Calculated properties

amorphous InGaZnO4 quenched at 270 K/ps, Zn atom (neighbours O at 1.80, 1.92 and 2.01 Å; nearest metal Ga at 3.08 Å; 2.19 Å from the defect) at an O vacancy holding one H (charge 0; as H on metal; the missing O was bonded to 2 In and 1 Ga; nearest metals In at 2.0 Å, Zn at 2.2 Å, Zn at 2.6 Å, Zn at 2.7 Å and Ga at 2.9 Å) by LAK on r2SCAN geometries (remark: not checked against measurements; a learned potential made the glass; it may ionize in a larger cell; the isotropic part lacks core polarization) → isotropic HFCC of ⁶⁷Zn -6.8 MHz, ⁶⁷Zn hyperfine coupling A_xx (smallest-magnitude principal value) -3.2 MHz, zinc-67 principal hyperfine parameter A of intermediate magnitude -7.4 MHz, ⁶⁷Zn hyperfine tensor eigenvalue of greatest magnitude -9.7 MHz
amorphous Ga-Zn oxide (Ga:Zn = 1:5), Zn atom (neighbours O at 1.92, 1.98 and 1.99 Å; nearest metal Zn at 2.70 Å; 1.83 Å from the defect) at an O vacancy (charge +1; the missing O was bonded to 1 Ga and 2 Zn; nearest metals Ga at 1.8 Å, Zn at 1.8 Å, Zn at 1.8 Å, Zn at 3.1 Å and Zn at 3.4 Å) by HSE06 on r2SCAN geometries (remark: not checked against measurements; a learned potential made the glass; the isotropic part lacks core polarization; this form is never the stable one in HSE06) → isotropic HFCC of ⁶⁷Zn 50.8 MHz, ⁶⁷Zn hyperfine coupling A_xx (smallest-magnitude principal value) 45.4 MHz, zinc-67 principal hyperfine parameter A of intermediate magnitude 51.0 MHz, ⁶⁷Zn hyperfine tensor eigenvalue of greatest magnitude 55.9 MHz
a-InGaZnO (In:Ga:Zn = 1:1:2), Zn atom (neighbours O at 1.90, 1.92, 1.94 and 2.05 Å; nearest metal Zn at 3.01 Å; 5.85 Å from the defect) at interstitial H (charge 0; as H on metal; nearest metals Zn at 1.7 Å, In at 1.8 Å, Zn at 2.7 Å, Ga at 3.3 Å and In at 3.4 Å) by r²SCAN (remark: a learned potential made the glass; the structure isn't a minimum in HSE06; the isotropic part lacks core polarization; this form is never the stable one in HSE06) → isotropic HFCC of ⁶⁷Zn -16.3 MHz, ⁶⁷Zn hyperfine coupling A_xx (smallest-magnitude principal value) -9.7 MHz, zinc-67 principal hyperfine parameter A of intermediate magnitude -17.3 MHz, ⁶⁷Zn hyperfine tensor eigenvalue of greatest magnitude -22.0 MHz
amorphous gallium-zinc oxide (1:1 Ga:Zn), Zn atom (neighbours O at 1.98, 1.99, 2.02 and 2.09 Å; nearest metal Ga at 2.98 Å; 4.38 Å from the defect) at an O vacancy (charge +1; the missing O was bonded to 4 Zn; nearest metals Zn at 1.9 Å, Zn at 1.9 Å, Zn at 2.1 Å, Zn at 2.8 Å and Ga at 3.3 Å) by LAK on r2SCAN geometries (remark: not checked against measurements; a learned potential made the glass; the isotropic part lacks core polarization; this form is never the stable one in HSE06) → isotropic HFCC of ⁶⁷Zn 12.9 MHz, ⁶⁷Zn hyperfine coupling A_xx (smallest-magnitude principal value) 12.3 MHz, zinc-67 principal hyperfine parameter A of intermediate magnitude 12.7 MHz, ⁶⁷Zn hyperfine tensor eigenvalue of greatest magnitude 13.8 MHz
amorphous In-Ga-Zn oxide (In:Ga:Zn = 1:1:4), Zn atom (neighbours O at 1.95, 2.10, 2.15, 2.16 and 2.19 Å; nearest metal Zn at 2.67 Å; 4.4 Å from the defect) at interstitial H (charge 0; as H on metal; nearest metals Zn at 1.7 Å, Zn at 1.7 Å, Zn at 3.3 Å, Ga at 3.4 Å and In at 3.5 Å) by HSE06 on r2SCAN geometries (remark: a learned potential made the glass; the structure isn't a minimum in HSE06; the isotropic part lacks core polarization; this form is never the stable one in HSE06) → isotropic HFCC of ⁶⁷Zn -15.6 MHz, ⁶⁷Zn hyperfine coupling A_xx (smallest-magnitude principal value) -14.6 MHz, zinc-67 principal hyperfine parameter A of intermediate magnitude -15.1 MHz, ⁶⁷Zn hyperfine tensor eigenvalue of greatest magnitude -17.1 MHz
a-InGaZnO (In:Ga:Zn = 3:1:2), Zn atom (neighbours O at 1.87, 1.93 and 2.01 Å; nearest metal Zn at 3.00 Å; 2.25 Å from the defect) at an O vacancy (charge +1; the missing O was bonded to 1 In, 1 Ga and 2 Zn; nearest metals Ga at 2.0 Å, Zn at 2.1 Å, Zn at 2.3 Å, In at 2.6 Å and Ga at 3.3 Å) by HSE06 on r2SCAN geometries (remark: not checked against measurements; a learned potential made the glass; the isotropic part lacks core polarization; this form is never the stable one in HSE06) → isotropic HFCC of ⁶⁷Zn 32.6 MHz, ⁶⁷Zn hyperfine coupling A_xx (smallest-magnitude principal value) 27.0 MHz, zinc-67 principal hyperfine parameter A of intermediate magnitude 29.0 MHz, ⁶⁷Zn hyperfine tensor eigenvalue of greatest magnitude 41.7 MHz
a-InGaZnO (In:Ga:Zn = 1:3:6), Zn atom (neighbours O at 1.90, 1.92, 1.96 and 2.40 Å; nearest metal Ga at 2.96 Å; 4.17 Å from the defect) at an O vacancy holding one H (charge 0; as H on metal; the missing O was bonded to 2 Ga and 1 Zn; nearest metals Ga at 1.8 Å, Zn at 2.0 Å, Ga at 2.4 Å, Zn at 2.5 Å and Zn at 3.1 Å) by HSE06 on r2SCAN geometries (remark: not checked against measurements; a learned potential made the glass; it may ionize in a larger cell; the isotropic part lacks core polarization; this form is never the stable one in HSE06) → isotropic HFCC of ⁶⁷Zn 13.9 MHz, ⁶⁷Zn hyperfine coupling A_xx (smallest-magnitude principal value) 13.2 MHz, zinc-67 principal hyperfine parameter A of intermediate magnitude 13.4 MHz, ⁶⁷Zn hyperfine tensor eigenvalue of greatest magnitude 15.2 MHz
a-InGaZnO (In:Ga:Zn = 5:1:6), Zn atom (neighbours O at 1.99, 1.99, 2.07, 2.14 and 2.31 Å; H at 1.80 Å; nearest metal Zn at 2.50 Å; 1.8 Å from the defect) at interstitial H (charge 0; as H on metal; nearest metals Zn at 1.8 Å, Zn at 1.8 Å, Zn at 1.8 Å, In at 2.9 Å and Zn at 3.3 Å) by r²SCAN (remark: a learned potential made the glass; the structure isn't a minimum in HSE06; the isotropic part lacks core polarization; this form is never the stable one in HSE06) → isotropic HFCC of ⁶⁷Zn -29.9 MHz, ⁶⁷Zn hyperfine coupling A_xx (smallest-magnitude principal value) -22.1 MHz, zinc-67 principal hyperfine parameter A of intermediate magnitude -27.3 MHz, ⁶⁷Zn hyperfine tensor eigenvalue of greatest magnitude -40.2 MHz
amorphous indium-zinc oxide (1:3 In:Zn), Zn atom (neighbours O at 1.93, 1.93, 2.00 and 2.00 Å; nearest metal Zn at 2.82 Å; 2.71 Å from the defect) at an O vacancy holding two H (charge +1; as two H on metals; the missing O was bonded to 4 Zn; nearest metals Zn at 1.7 Å, Zn at 2.0 Å, Zn at 2.5 Å, Zn at 3.2 Å and Zn at 3.5 Å) by r²SCAN (remark: a learned potential made the glass; the structure isn't a minimum in HSE06; the isotropic part lacks core polarization; this form is never the stable one in HSE06) → isotropic HFCC of ⁶⁷Zn -8.1 MHz, ⁶⁷Zn hyperfine coupling A_xx (smallest-magnitude principal value) -7.5 MHz, zinc-67 principal hyperfine parameter A of intermediate magnitude -7.7 MHz, ⁶⁷Zn hyperfine tensor eigenvalue of greatest magnitude -9.0 MHz
amorphous In-Ga-Zn oxide (In:Ga:Zn = 4:2:3), Zn atom (neighbours O at 1.89, 1.92, 2.03 and 2.13 Å; H at 1.80 Å; nearest metal Zn at 2.94 Å; 1.8 Å from the defect) at interstitial H (charge 0; as H on metal; nearest metals Zn at 1.8 Å, In at 2.0 Å, Zn at 3.1 Å, In at 3.1 Å and Zn at 3.1 Å) by HSE06 on r2SCAN geometries (remark: a learned potential made the glass; the structure isn't a minimum in HSE06; the isotropic part lacks core polarization; this form is never the stable one in HSE06) → isotropic HFCC of ⁶⁷Zn -64.8 MHz, ⁶⁷Zn hyperfine coupling A_xx (smallest-magnitude principal value) -54.3 MHz, zinc-67 principal hyperfine parameter A of intermediate magnitude -57.9 MHz, ⁶⁷Zn hyperfine tensor eigenvalue of greatest magnitude -82.1 MHz
amorphous In-Zn oxide (In:Zn = 1:1), Zn atom (neighbours O at 1.87, 1.90 and 2.03 Å; nearest metal In at 2.80 Å; 1.8 Å from the defect) at an O vacancy (charge +1; the missing O was bonded to 1 In and 2 Zn; nearest metals Zn at 1.8 Å, In at 2.0 Å, Zn at 2.3 Å, Zn at 3.4 Å and Zn at 3.5 Å) by r²SCAN (remark: not checked against measurements; a learned potential made the glass; the isotropic part lacks core polarization; this form is never the stable one in HSE06) → isotropic HFCC of ⁶⁷Zn 108 MHz, ⁶⁷Zn hyperfine coupling A_xx (smallest-magnitude principal value) 96.0 MHz, zinc-67 principal hyperfine parameter A of intermediate magnitude 101 MHz, ⁶⁷Zn hyperfine tensor eigenvalue of greatest magnitude 127 MHz
a-InGaZnO (In:Ga:Zn = 3:2:1), Zn atom (neighbours O at 1.93, 1.96 and 2.05 Å; nearest metal Ga at 2.48 Å; 2.25 Å from the defect) at an O vacancy (charge +1; the missing O was bonded to 1 In, 1 Ga and 2 Zn; nearest metals Ga at 1.9 Å, Zn at 2.2 Å, Zn at 2.2 Å, In at 2.4 Å and In at 3.5 Å) by HSE06 on r2SCAN geometries (remark: not checked against measurements; a learned potential made the glass; it may ionize in a larger cell; the isotropic part lacks core polarization; this form is never the stable one in HSE06) → isotropic HFCC of ⁶⁷Zn 332 MHz, ⁶⁷Zn hyperfine coupling A_xx (smallest-magnitude principal value) 318 MHz, zinc-67 principal hyperfine parameter A of intermediate magnitude 320 MHz, ⁶⁷Zn hyperfine tensor eigenvalue of greatest magnitude 359 MHz